Simulation summary

- Si (silicon) in Fd$\bar{3}$m, cubic, ordered alloy with Se substituting for 1 of 16 Si atoms, Si$_{15}$Se (F$\bar{4}$3m), uncharged cell, stretched in the [111] direction with all other strains free to relax: PBEsol (remark: not checked against measurements; earlier instabilities weren't tested) ideal tensile strength (first peak of the true stress) 15.1 GPa, engineering tensile strain at the peak stress 17.5 %, change in the ideal tensile strength from the pure host's -25.5 %
- cation–anion codoped Pca2₁ ZrO$_{2}$ (Sc on 3.12% of cation sites, F on 1.56% of anion sites), 0 GPa, Zr$_{31}$ScO$_{63}$F quasirandom supercell, single configuration: HSE06 mean static permittivity (at fixed strain) 24.4, static permittivity along the long axis a (at fixed strain) 20.7, static permittivity along b (at fixed strain) 26.1, static permittivity along the polar axis c (at fixed strain) 26.2
- beta-silicon nitride, Fe$_{\mathrm{i}}$ defect: r2SCAN (remark: this charge state isn't settled) distance from the Fe atom to its nearest neighbour, N (charge +2) 2.38 Å, distance from the Fe atom to its nearest neighbour, N (charge +1) 2.44 Å, distance from the Fe atom to its nearest neighbour, N (charge 0) 2.44 Å, distance from the Fe atom to its nearest neighbour, N (charge -3) 2.11 Å
- α-cristobalite SiO2(101) with 4.9 single silanols per nm², C atom (in C9H27N3Sn; bonded to H, 2 C and Sn) of reacted Sn(iPr)(NMe2)3 (turned into C9H27N3Sn (with H2 from the slab, on O)), coverage 0.61 per nm²: PBEsol ΔSCF on r2SCAN+rVV10 geometries (remark: not checked against measurements; other products may be lower) core-level C 1s binding-energy shift (relative to C bonded to H, 2 C and Sn in gaseous Sn(iPr)(NMe2)3) 0.43 eV
- the gas-phase reaction TiCl3(NHMe) → TiHCl3 + HN=CH2: CCSD(T)//PBE0-D3(BJ) (remark: not checked against measurements) reaction enthalpy at 298 K 237.6 kJ/mol
- the gas-phase dissociative ionization e⁻ + CF2BrI → CF2I + Br⁺ + 2 e⁻: B2GP-PLYP-D3(BJ)//ωB97X-D3(BJ) (remark: this method's mean absolute error is over its lab check's limit) thermochemical threshold energy at 0 K 14.28 eV
- CH$_{2}$NH$_{2}$(a) → CH$_{2}$NH(a) + H(a) on the Ru(10$\bar{1}$1) facet: r2SCAN+rVV10//rev-vdW-DF2 (remark: the same calculation in rev-vdW-DF2 missed its lab check) activation barrier from the adsorbed reactant 0.81 eV
- H$_{2}$O adsorbate on γ-phase TiAl(110) with Al termination: rev-vdW-DF2 (remark: this method missed its lab check) adsorption energy (negative if bound) -0.54 eV
- amorphous Al$_{2}$O$_{3}$ with 7.2 OH/nm², reaction O-H* + hexyne → O-(hexyne·H)* (hexyne = 3-hexyne), 1.11 nm² slab cell, gas phase at 10 Pa: transition-state theory on optB88-vdW//r2SCAN+rVV10 (remark: r2SCAN+rVV10 missed its lab check on sticking probabilities; a lower path may exist; includes a surface proton's move; one patch of a glass that a learned potential made; the product can fall back, so it assumes a further step that takes 1 s; the slab has a lower form) log10 of the net rate per site in s⁻¹, ignoring competing reactions (150 °C) -10.3, log10 of the net rate per site in s⁻¹, ignoring competing reactions (250 °C) -9.2, log10 of the net rate per site in s⁻¹, ignoring competing reactions (350 °C) -10.0, log10 of the net rate per site in s⁻¹, ignoring competing reactions (450 °C) -10.7
- SrZrO$_{3}$ in its perovskite form, (110)-oriented film under +2% biaxial strain, Pnma phase, pseudocubic axes with a ≤ b: r2SCAN+rVV10 (remark: not checked against measurements) lattice constant a 4.105 Å, lattice constant b 4.105 Å, lattice constant c 4.182 Å, volume per formula unit 70.43 Å³, mean bond angle at the anions that join octahedra 156.1 degrees, largest deviation of a cell angle from 90° 2.2 degrees
- an isolated pair of neutral Y and Cd atoms, lowest electronic state found, spin-unrestricted: scalar-relativistic ωB97M-V (remark: unlike r2SCAN's) net number of unpaired spins (0.4 Å apart) 1, net number of unpaired spins (0.6 Å apart) 3, net number of unpaired spins (0.8 Å apart) 1, net number of unpaired spins (0.9 Å apart) 1, net number of unpaired spins (2.4 Å apart) 1, net number of unpaired spins (2.6 Å apart) 1
- beta-ZrF$_{4}$ (100), reaction Zr* + 4 F* + HCl(g) → Zr vacancy + ZrF3Cl(g) + HF(g) at a top Zr atom (originally bonded to 6 F), 1.54 nm² supercell: RPBE//r2SCAN+rVV10 (remark: r2SCAN+rVV10 missed its lab check on which materials etch) overall reaction energy per atom removed 0.88 eV
- Re adatom on free-standing graphene with a H-passivated six-atom pore (one ring missing), one H on each of the 6 rim atoms: rev-vdW-DF2 on r2SCAN+rVV10 geometries (remark: the same calculation in r2SCAN+rVV10 missed its lab check; a second code binds it more weakly; a lower state that displaces an atom of the sheet isn't counted) binding energy (at its deepest site, against the free atom, positive if bound) 0.55 eV
- [CaCl(OH)(H$_{2}$O)$_{4}$]⁰(aq), octahedrally coordinated, singlet spin state: ωB97M-V/SMD//B3LYP-D4 with 12 explicit outer waters (remark: a species may have a lower form) total intrinsic atomic orbital charge on the outer waters -0.01 e
- gas-phase dissociation Mo(CO)5(CNMe) → Mo(CO)4(CNMe) + CO, CNMe: methyl isocyanide: PBE0-D3(BJ)//ωB97X-D3(BJ) (remark: not checked against measurements) bond dissociation energy at 0 K 1.74 eV
- non-crystalline Ga$_{2}$O$_{3}$, Ga atom (neighbours O at 1.82, 1.82, 1.89 and 1.92 Å; nearest metal Ga at 2.87 Å; 3.89 Å from the defect) at an O vacancy (charge +1; the missing O was bonded to 3 Ga; nearest metals Ga at 1.9 Å, Ga at 2.0 Å, Ga at 2.2 Å, Ga at 3.1 Å and Ga at 3.3 Å): HSE06 on r2SCAN geometries (remark: a learned potential made the glass; this form is never the stable one in HSE06) net s spin on the atom (in its PAW sphere) 0.003 electrons, net p spin on the atom (in its PAW sphere) 0.003 electrons, net d spin on the atom (in its PAW sphere) 0.001 electrons
- amorphous ternary oxide containing indium and zinc in a mole ratio of 2 to 1, O atom (bonded to 1 In and 3 Zn; to 2 In and 3 Zn without the defect; 3.25 Å from the defect) at an O vacancy (charge +2; the missing O was bonded to 1 In and 3 Zn; nearest metals Zn at 2.0 Å, Zn at 2.0 Å, Zn at 2.3 Å, In at 2.7 Å and In at 3.3 Å): HSE06 on r2SCAN geometries (remark: such values missed their lab check; a learned potential made the glass) quadrupole coupling C_Q of ¹⁷O -0.94 MHz
- MoOF4 adsorbed on Mo(111): detailed balance with unit sticking on rev-vdW-DF2 (remark: this method missed its lab check on binding energies; some starts fell apart, so it may be short-lived) log10 of the desorption rate constant in s⁻¹ (200 °C) -31.4, log10 of the desorption rate constant in s⁻¹ (300 °C) -22.9, log10 of the desorption rate constant in s⁻¹ (400 °C) -16.9
- dissociative ionization of gaseous MoO$_{2}$HCl into MoO$_{2}$Cl + H⁺ + 2 e⁻ by electron impact: B2GP-PLYP-D3(BJ)//ωB97X-D3(BJ) (remark: not checked against measurements) thermochemical threshold energy at 0 K 16.56 eV
- first transition state (TS1) for OH⁻ attack on Si(OH)$_{2}$F-OSi(OH)$_{3}$ (a cluster representing SiO$_{2}$) leading to Si–O bond rupture in water, 1 further explicit water, etchant at 1 mol/L, associative path; at this point: Si-O forms and H transfer: ωB97M-V/SMD//B3LYP-D4 Si-O Wiberg bond order (bond to the leaving group) 0.72, intrinsic atomic orbital charge on the central Si 1.95 e, intrinsic atomic orbital charge on the leaving O -1.03 e, Si-O Wiberg bond order (forming bond) 0.24
- fluorite calcium fluoride, As$_{\mathrm{Ca}}$ defect, μ$_{i}$ = μ$_{i}$(pure element) for every species: r2SCAN with HSE06 band edges (remark: not checked against measurements) formation energy with Fermi level in mid gap 8.49 eV, most stable charge with Fermi level in mid gap 1 e
- hexagonal gallium nitride, F$_{\mathrm{N}}$-V$_{\mathrm{Ga}}$ associate, charge 0, spin 1/2, about C1 symmetry, nucleus: Ga with 4 N at 1.93 to 1.95 Å, 1.93 Å from the atom with the most spin: HSE06 quadrupole coupling eQVzz/h of ⁶⁹Ga 8.47 MHz, field-gradient asymmetry η 0.62, net spin on the atom (in its Voronoi cell) -0.002 electrons, net s spin on the atom (in its PAW sphere) -0.005 electrons, net p spin on the atom (in its PAW sphere) -0.010 electrons, net d spin on the atom (in its PAW sphere) 0.010 electrons
- Cl-loss channel forming BCl(NCO)⁻ in DEA to gaseous BCl$_{2}$(NCO): r2SCAN-D4//ωB97X-D3(BJ) (remark: not checked against measurements) thermochemical threshold energy at 0 K 3.90 eV
- Ge(100)-(2×1), with one H on each dimer atom, etch step (*Ge)2(*GeH)GeH + NH3(g) → (*Ge)2GeH(NH2) + *GeH2 (NH3 breaking the Ge-Ge dimer bond), 1.28 nm² cell: transition-state theory on r2SCAN+rVV10 (remark: this method missed its lab check on barriers) log10 of the rate of crossing the barrier in s⁻¹ (from the gas at 1 Torr, per free site, 25 °C) -11.6, log10 of the rate of crossing the barrier in s⁻¹ (from the gas at 1 Torr, per free site, 250 °C) -5.2, log10 of the rate of crossing the barrier in s⁻¹ (from the gas at 1 Torr, per free site, 600 °C) -1.6, log10 of the rate constant of crossing the barrier in s⁻¹ (from the adsorbed state, 25 °C) -5.9, log10 of the rate constant of crossing the barrier in s⁻¹ (from the adsorbed state, 250 °C) 1.7
- reaction Ir(MeCp)(chd)* → Ir(cyclo[C(CH2)CHCHCHCH])(chd)* + H* on Ir(111) precovered with 5.0 O per nm², 1.61 nm² cell, chd: 1,3-cyclohexadiene: rev-vdW-DF2 (remark: this method missed its lab check on clean surfaces' barriers; any barrier to entering the layer is left out) energy of the transition state relative to the gas-phase reactant -0.59 eV
- a-SiOC (9 at.% C, H-free, Si$_{42}$C$_{10}$O$_{64}$ supercell), reaction Si-C + H2 → Si-H + H-C of one molecule with one Si-C bond, reaction at Si having 2 Si–O and 2 Si–C bonds, cleaving a representative 1.92 Å bond to C that is 4-fold coordinated by Si at 100°, 110° and 113° to the cleaved bond: rev-vdW-DF2 on r2SCAN+rVV10 geometries (remark: barely checked against measurements; the glass is a bond-switching model; other bonds change too; probably about 0.2 eV too low, to judge by coupled cluster on molecules) transition-state energy (relative to the free gas and the empty glass) 3.03 eV, activation barrier (from the molecule's lowest state beside the bond) 1.52 eV
- pristine Cu(111), ordered monolayer of the amine C4H11N (R-NH2 → RNH2*, R = butyl), areal density 5.21 nm⁻², 2-molecule supercell: rev-vdW-DF2 (remark: not checked against measurements) work function of the uncoated surface 5.07 eV
- SiO$_{2}$/Si(001) interface at a compressive biaxial strain of 1.5%, Si atom (bonded to 1 H at 1.46 Å, 1 O at 1.64 Å and 2 Si at 2.32 to 2.34 Å; 0.7 Å into the Si from the interface) in a stack: HSE06 ΔSCF (remark: atoms' shifts narrowly missed their lab check; one small model of the interface; the frozen core made Si's shifts 12% too large in test molecules) core-level Si 2p binding-energy shift (relative to the mean line inside the Si) 0.98 eV
- wurtzite GaN with Sc on 8.33% of the cation sites, (0001) film at +1% biaxial strain, one quasi-random Ga44Sc4N48 cell, uniform polarization reversal through the layered hexagonal structure: HSE06 on r2SCAN+rVV10 geometries computed band gap (at the transition state) 3.10 eV
- tetragonal CuAl$_{2}$ (copper dialuminide) in I4/mcm, tetragonal, Si$_{\mathrm{Al}}$ defect: r2SCAN Bader charge of Si -0.68 e, magnetic moment of Si 0.0 μB, relaxation volume -1.7 Å³, shortest Si-Cu distance 2.51 Å, shortest Si-Al distance 2.57 Å
- dissociative ionization of gaseous C$_{2}$F$_{6}$ into C$_{2}$F$_{5}$ + F⁺ + 2 e⁻ by electron impact, parent molecule: hexafluoroethane: B2GP-PLYP-D3(BJ)//ωB97X-D3(BJ) (remark: this method's mean absolute error is over its lab check's limit) thermochemical threshold energy at 0 K 22.61 eV
- orthorhombic BaPd$_{4}$B in Pnma, orthorhombic, c > a > b: r2SCAN lattice constant a 6.139 Å, lattice constant b 5.643 Å, lattice constant c 12.065 Å